DFT results

RPBE//rev-vdW-DF2 gives Mo(CH2CHCH2)(CO)2/Mo(111) (remark: the same calculation in rev-vdW-DF2 missed its lab check) an E_f (vs. Mo(s), CH4(g), H2O(g), H2(g)) of 5.35 eV.

r²SCAN predicts that oxygen interstitial in low-density a-InGaZnO4 with a density of 5.53 g cm⁻³ (at a site where it rests at charge 0 as a peroxide ion, with O bonded to Zn at 1.89 Å, In at 2.10 Å, and O bonded to Ga at 1.88 Å, Zn at 2.13 Å, Fermi level at the conduction band minimum, against ½O2) (remark: a learned potential made the glass; not checked against measurements, and a related check on crystals missed; one site in one model) has a defect formation energy E^f[X^q] for q = 0 of 1.00 eV.

rev-vdW-DF2 gives SiCl2I on the Si-terminated (111) surface of C54-phase TiSi2 (remark: this method missed its lab check) a formation energy with HCl(g), SiH4(g), HI(g) and H2(g) as reference species of -3.33 eV.

optB88-vdW//rev-vdW-DF2 predicts that Ru(chd) adsorbed on Ru(0001) precovered with 1.9 C6H6 per nm² (1.59 nm² cell, chd: 1,3-cyclohexadiene) (remark: the same calculation in rev-vdW-DF2 missed its lab check on clean surfaces) has an E_form (ref. Ru(s), CH4(g), H2(g)) of 5.87 eV.

r2SCAN+rVV10//rev-vdW-DF2 gives (CH3)3CNH adsorbed on the Si-terminated (112) surface of tetragonal MoSi2 (remark: the same calculation in rev-vdW-DF2 missed its lab check) a formation energy referenced to gas-phase CH4, NH3 and H2 of 1.64 eV.

r2SCAN+rVV10//rev-vdW-DF2 gives SiFCH3/CoSi2(111) (Si-terminated) (remark: the same calculation in rev-vdW-DF2 missed its lab check) a formation energy with CH4(g), SiH4(g), HF(g) and H2(g) as reference species of -2.04 eV.

r2SCAN+rVV10//rev-vdW-DF2 gives CoCl/Co(0001) (remark: the same calculation in rev-vdW-DF2 missed its lab check) an E_form (ref. Co(s), HCl(g), H2(g)) of -0.63 eV.

rev-vdW-DF2 predicts that atomic C adsorbed on Al/Ni-terminated NiAl(110) precovered with 8.5 CO per nm² (periodic surface cell of 0.94 square nanometres) (remark: this method missed its lab check on clean surfaces; the surface itself rearranges) has a formation energy with CH4(g) and H2(g) as reference states of 3.24 eV and an adsorption energy relative to that on the clean surface (positive = destabilized) of 1.23 eV.

r2SCAN+rVV10//rev-vdW-DF2 predicts that CCHCHCHCHCO adsorbed on Rh(111) (remark: the same calculation in rev-vdW-DF2 missed its lab check; the slab's lower magnetic state isn't used) has a formation energy referenced to gas-phase CH4, H2O and H2 of 6.12 eV.

r2SCAN+rVV10//rev-vdW-DF2 predicts that Ti(HCl)(NH) on the N/Ti-terminated (100) surface of TiN (remark: the same calculation in rev-vdW-DF2 missed its lab check) has an E_f (vs. Ti(s), HCl(g), NH3(g), H2(g)) of 0.14 eV.

RPBE//rev-vdW-DF2 gives CCHOH/Ir(111) (remark: the same calculation in rev-vdW-DF2 missed its lab check) a formation energy referenced to gas-phase CH4, H2O and H2 of 2.83 eV.

HISS gives nitrogen incorporated in place of oxygen in an amorphous oxide of In, Ga and Zn in the atomic ratio 1:4:1 (relative to half a molecule each of N2 and O2, electron chemical potential at the CBM, O site with original nearest neighbours Ga at 1.87, 2.10 Å and In at 2.18 Å) (remark: a learned potential made the glass; not checked against measurements, and a related check on crystals missed; one site in one model) a defect formation energy E^f[X^q] for q = +1 of 6.26 eV and a defect formation energy E^f[X^q] for q = -1 of 3.75 eV.

r²SCAN gives an O-vacancy center near the interface of a nitrided SiO2 gate dielectric on polar-oriented 4H-SiC (4.3 Å into the amorphous SiO2 from interface 2, the C face, (000-1), of 4H-SiC against nitrided SiO2, at a site bonded to 2 Si, Fermi level at the VBM of 4H-SiC, against O2 molecules) (remark: one site in one model; not checked against measurements) an E^f (q = +1) of 6.85 eV and an E^f (q = 0) of 5.90 eV.

HSE06 (relaxed in HSE06) predicts that fluorine interstitial defect in amorphous In-Ga-Zn oxide of metal composition In:Ga:Zn = 2:1:2 (site where it relaxes to a fluoride ion in the -1 charge state, F coordinated to Zn (1.95 Å) and In (2.09 Å), Fermi level at the CBM, relative to ½F2) (remark: a learned potential made the glass; not checked against measurements; one site in one model) has a defect formation energy E^f[X^q] for q = -1 of -2.50 eV.

DD-PBE0 predicts that the N-for-O substitution in amorphous Ga-Zn oxide with 1 Ga to every 5 Zn (relative to half a molecule each of N2 and O2, electron chemical potential at the CBM, O site with original nearest neighbours Ga at 1.80, 1.82 Å and Zn at 1.96 Å) (remark: a learned potential made the glass; not checked against measurements, and a related check on crystals missed; a single hole may be bound too weakly; one site in one model) has a defect formation energy E^f[X^q] for q = 0 of 4.63 eV.

RPBE//rev-vdW-DF2 predicts that MoO(NH3)Cl2 adsorbed on Mo/N-terminated β-Mo2N(001) (remark: the same calculation in rev-vdW-DF2 missed its lab check; some starts fell apart, so it may be short-lived) has an energy of formation from Mo(s), HCl(g), NH3(g), H2O(g) and H2(g) of -3.49 eV.

HISS predicts that an O vacancy near the interface of monoclinic HfO2(001) on amorphous SiO2 (3.5 Å into the amorphous SiO2 from interface 2, at a site bonded to 2 Si, Fermi level at the VBM of monoclinic HfO2, against O2 molecules) (remark: one site in one model; not checked against measurements) has an E^f (q = +1) of 3.65 eV and an E^f (q = 0) of 5.32 eV.

HISS gives interstitial O2 in an amorphous In–Ga–Zn oxide with atomic ratio In:Ga:Zn = 3:1:1 (E_F = E_C, O2 gas reference, site bordering a void, molecular O2 with S = 1 for q = 0, O–In bond length 2.59 Å, other O without metal bonds) (remark: a learned potential made the glass; not checked against measurements, and a related check on crystals missed; without dispersion; one site in one model) a defect formation energy E^f[X^q] for q = 0 of 1.18 eV.

HSE06 gives an interstitial N2 molecule in amorphous In-Ga-Zn oxide (In:Ga:Zn = 1:1:2) (at a site beside a void where it rests at charge 0 as an N2 molecule, with N bonded to no metal, and N bonded to no metal, Fermi level at the conduction band minimum, against N2 gas) (remark: a learned potential made the glass; not checked against measurements; without dispersion; one site in one model) a defect formation energy E^f[X^q] for q = 0 of 0.60 eV.

optB88-vdW//rev-vdW-DF2 predicts that CH3C adsorbed on Al/Ir-terminated IrAl(110) (remark: the same calculation in rev-vdW-DF2 missed its lab check) has a formation energy with CH4(g) and H2(g) as reference states of 1.74 eV.

optB86b-vdW on r2SCAN geometries predicts that a neutral Si vacancy (V_{Si}) in titanium silicocarbide (Ti3SiC2) [P6_3/mmc] (remark: not checked against measurements) has an E_f (bulk Si reference) of 2.30 eV.

RPBE//rev-vdW-DF2 predicts that SiH3SiHSiH3 adsorbate on Ru/Si-terminated RuSi(110) in the CsCl structure (remark: the same calculation in rev-vdW-DF2 missed its lab check; a bond is so stretched that an adsorbate may be little more than its pieces; some starts fell apart, so it may be short-lived) has a formation energy with SiH4(g) and H2(g) as reference states of -1.67 eV.

r²SCAN gives the F-for-O substitution in amorphous In-Zn oxide with 2 In to every 1 Zn (O site, host d(O–In) = 2.05, 2.10, 2.20, 2.34 Å, E_F = E_CBM, μ = ½E(F2) and ½E(O2)) (remark: a learned potential made the glass; not checked against measurements; one site in one model) a defect formation energy E^f[X^q] for q = +1 of -2.33 eV.

r2SCAN+rVV10//rev-vdW-DF2 gives CH3NC/Mo5Si3(110) (Si-terminated) (remark: the same calculation in rev-vdW-DF2 missed its lab check) a formation energy referenced to gas-phase CH4, NH3 and H2 of 2.78 eV.